DFT results

## TiN(001)/a-ZrO2/TiN(001) MIM structure with 5.2 added oxygen atoms per nm², Zr atom (bonded to 5 O at 2.06 to 2.33 Å and 2 N at 2.09 to 2.73 Å; bonded to the added N; 2.7 Å into the amorphous ZrO2 from the electrode's outer plane) at N on O's site (2.0 Å into the amorphous ZrO2 from the electrode's outer plane) in a stack
r²SCAN ΔSCF results
remark: atoms' shifts narrowly missed their lab check; one small model of the interface; the oxide's binding energies are probably too high
difference of the Zr 3d binding energy from that of gaseous ZrF4 (the solid's counted from the Fermi level, and the gas's from the vacuum level): -9.39 eV